First-principles data

[WC] (001) NaCl-type YBi surface, 18.7 Å film: density of states within about 0.2 eV of the Fermi level = 0.132 states/eV per atom
[PBE] Si2CGe [P3m1], (11-20) surface, 8.5 Å film (remark: doubtful): density of states within about 0.2 eV of the Fermi level = 0.166 states/eV per atom
[WC] (100) orthorhombic NiGe surface, 10.6 Å film: density of states within about 0.2 eV of the Fermi level = 0.438 states/eV per atom
[PBEsol] Ni [Fm-3m], (110) surface, 11.2 Å film: density of states within about 0.2 eV of the Fermi level = 1.909 states/eV per atom, spin polarisation near the Fermi level = -79.67 %, largest spin moment on one atom = 0.778 μB
[LDA] BaFe2As2 (barium iron arsenide), (101)-cut slab, about 8 Å thick (remark: doubtful): density of states within about 0.2 eV of the Fermi level = 1.058 states/eV per atom
[LDA] intermetallic RhCuAl4 [I422] (remark: doubtful): density of states within about 0.2 eV of the Fermi level = 0.381 states/eV per atom
[PBEsol] Re2RuPtSi2 [Pmn21], (100) surface, 5.9 Å film: density of states within about 0.2 eV of the Fermi level = 0.651 states/eV per atom
[PBE] (110) intermetallic Mg2AgZn surface [Fm-3m], 9.4 Å film: density of states within about 0.2 eV of the Fermi level = 0.371 states/eV per atom